CuAl2 (space group I4/mcm), Br migration by the interstitial mechanism, at the highest saddle for diffusion along [001], Br next to 5 Al, host Al displaced off the lattice sites
functional: DFT-r2SCAN
shortest Br-Al distance: 2.36 Å
distance of Br from the nearest ideal Al site (a vacated one): 1.42 Å
length of Br's hop: 2.40 Å